Calculated properties

We ran AM05 on the palladium indium fluoride PdIn2F5 (space group P4/mmm, #123) and found that its mean density of states in a window of roughly ±0.2 eV centred on EF is 0.068 states/eV per atom.
We ran DFT (PBEsol) on NiAgPd2In2 (space group P3m1) and found that its mean density of states in a window of roughly ±0.2 eV centred on EF is 0.444 states/eV per atom.